Bi2GeTe4 in R-3m by r²SCAN+rVV10 => one-dimensional rms displacement of Bi atoms at 0 K 0.039 angstrom, one-dimensional rms displacement of Ge atoms at 0 K 0.056 angstrom, one-dimensional rms displacement of Te atoms at 0 K 0.040 angstrom
AgGeTeO6 in No. 15 by r2SCAN => net spin moment 0.00 μ_B/atom
SrV2O5 in No. 59 by r²SCAN+U and HSE06 => optical dielectric constant 3.76, ionic permittivity 4.90, n 1.94, double refraction 0.090, below-gap reflectance 0.102, αe 12.2 Å³ per formula unit
orthorhombic Sr2SiO4, Si(2p) photoemission peak, reference: silicon, in space group 227 by r2SCAN => core-level-to-VBM binding energy difference 98.69 eV, BE shift -0.10 eV, core-level binding energy shift due to initial-state effects -2.25 eV, final-state contribution to the core-level shift 2.15 eV
MgRuIrO6 in No. 163 by r2SCAN => rms displacement of O along c at 298 K 0.070 angstrom, root-mean-square displacement of oxygen perpendicular to the c axis at 298 K 0.066 angstrom
Ag2AlAsS4 in No. 1 by r2SCAN => optical dielectric constant 6.65, ionic permittivity 4.39, n 2.58, double refraction 0.148, below-gap reflectance 0.195, αe 28.3 Å³ per formula unit
hexagonal GeSb2Te4 in No. 166 by r²SCAN with spin–orbit coupling (remark: The undoped crystal's own electrons and holes change the coefficient by 10 μV/K or more up to 10¹⁸ per cm³ at 300 K, up to 10¹⁹ at 600 K and up to 10²⁰ at 900 K, and the second set's often at heavier doping and lower temperature too. Those values hang on the gap, and on giving electrons and holes the same relaxation time. r2SCAN usually makes a gap too narrow. HSE06 gives these bands a gap of 0.21 eV) => intrinsic Seebeck coefficient at room temperature 20 μV K⁻¹, intrinsic Seebeck coefficient at 600 K 54 μV K⁻¹, intrinsic Seebeck coefficient at 900 K 45 μV K⁻¹
PtAu2F8 in No. 2, at 300 K by r²SCAN+rVV10 => Λ_median of heat-carrying phonons 11 nm, median velocity of the phonons responsible for heat conduction 1.7 km/s, median lifetime of heat-carrying phonons 6.3 ps
SnV3O8 in No. 8 by r²SCAN+U and HSE06 => optical dielectric constant 5.29, ionic permittivity 18.1, n 2.30, double refraction 0.307, below-gap reflectance 0.155, αe 20.5 Å³ per formula unit
InMoO4 in No. 65, at 300 K by r²SCAN+U => lattice thermal conductivity 17 W/m·K, κL (isotopically pure) 17 W/m·K, lattice thermal conductivity including grain-boundary scattering (100 nm grains) 12 W/m·K, phonon thermal diffusivity 6.5 mm²/s, volumetric heat capacity at constant volume 2.61 MJ/(m³ K), anharmonic linewidth/frequency (heat-capacity-weighted, %) 2.3
Al8C3N4 in No. 166 by r2SCAN => pressure derivative of the highest mode frequency 4.7 cm-1/GPa, −∂ln ν/∂ln V for the topmost phonon mode 1.00, lowest mode gamma of vibrations at 50 cm-1 or higher -0.16, K 184 GPa
LiAg3Ru2O6 in No. 12 by PBEsol+U => frequency of the highest polar LO mode 695 cm⁻¹
YMnInSe3 in No. 11 by r²SCAN+rVV10 => constant-volume specific heat capacity at 298 K 0.291 J g⁻¹ K⁻¹
BaMnPF in No. 129, at 300 K by r2SCAN => Λ_median of heat-carrying phonons 43 nm, median velocity of the phonons responsible for heat conduction 2.2 km/s, median lifetime of heat-carrying phonons 19 ps
Rb3TiF7 in No. 127, mobile electrons by r²SCAN with spin–orbit coupling (remark: The electrons are so heavy that they may hop rather than move in bands, which the calculation assumes) => absolute Seebeck coefficient S(T = 600 K) at doping level N = 1e+18 cm⁻³ -886 μV K⁻¹, absolute Seebeck coefficient S(T = 600 K) at doping level N = 1e+19 cm⁻³ -687 μV K⁻¹, absolute Seebeck coefficient S(T = 600 K) at doping level N = 1e+20 cm⁻³ -489 μV K⁻¹, absolute Seebeck coefficient S(T = 600 K) at doping level N = 1e+21 cm⁻³ -289 μV K⁻¹
arsenopyrite-type RhP2, mobile holes (h⁺) by r²SCAN with spin–orbit coupling (remark: The undoped crystal's own electrons and holes change the coefficient by 10 μV/K or more up to 10¹⁹ per cm³ at 600 K and up to 10¹⁹ at 900 K, and the second set's often at heavier doping and lower temperature too. Those values hang on the gap, and on giving electrons and holes the same relaxation time. r2SCAN usually makes a gap too narrow. HSE06 gives these bands a gap of 0.81 eV) => absolute Seebeck coefficient S(T = 600 K) at doping level N = 1e+18 cm⁻³ 404 μV K⁻¹, absolute Seebeck coefficient S(T = 600 K) at doping level N = 1e+19 cm⁻³ 428 μV K⁻¹, absolute Seebeck coefficient S(T = 600 K) at doping level N = 1e+20 cm⁻³ 248 μV K⁻¹, absolute Seebeck coefficient S(T = 600 K) at doping level N = 1e+21 cm⁻³ 86 μV K⁻¹
1T-VCl2, at 300 K by r²SCAN+U+rVV10 => median group speed of heat-carrying modes in the direction of poorest heat conduction 1.4 km/s, κ-weighted median phonon lifetime for transport along the least conductive direction 20 ps
Li6WN4 in No. 137, mobile electrons by r²SCAN with spin–orbit coupling => absolute Seebeck coefficient S(T = 900 K) at doping level N = 1e+18 cm⁻³ -792 μV K⁻¹, absolute Seebeck coefficient S(T = 900 K) at doping level N = 1e+19 cm⁻³ -594 μV K⁻¹, absolute Seebeck coefficient S(T = 900 K) at doping level N = 1e+20 cm⁻³ -396 μV K⁻¹, absolute Seebeck coefficient S(T = 900 K) at doping level N = 1e+21 cm⁻³ -205 μV K⁻¹
InGeSe3 in No. 162 by HSE06 with spin–orbit coupling => undoped electrical conductivity over relaxation time at 900 K 0.0017 ×10¹⁸ per Ω m s
β-CeZnPO, at 600 K by r2SCAN => phonon thermal conductivity along the a axis 4.1 W/m·K, lattice thermal conductivity κl in the b direction 4.1 W/m·K, lattice thermal conductivity along [001] 2.7 W/m·K
CaFeAsF in No. 129 by r2SCAN => nearest-neighbour bond length d(Ca–F) 2.34 angstrom, nearest-neighbour bond length d(Fe–As) 2.43 angstrom
AuBS2 in No. 15, mobile holes (h⁺) by r²SCAN with spin–orbit coupling => maximum PF/τ at room temperature 8.1 ×10¹⁰ W/(m K² s), maximum PF/τ at 600 K 21 ×10¹⁰ W/(m K² s), maximum PF/τ at 900 K 33 ×10¹⁰ W/(m K² s)
Cu2ZnSnTe2Se2 in No. 5, mobile electrons by HSE06 with spin–orbit coupling => absolute Seebeck coefficient S(T = 300 K) at doping level N = 1e+18 cm⁻³ -265 μV K⁻¹, absolute Seebeck coefficient S(T = 300 K) at doping level N = 1e+19 cm⁻³ -150 μV K⁻¹, absolute Seebeck coefficient S(T = 300 K) at doping level N = 1e+20 cm⁻³ -60 μV K⁻¹
ErBi2O4Br in No. 123 by r²SCAN with spin–orbit coupling => intrinsic Seebeck coefficient at 900 K -538 μV K⁻¹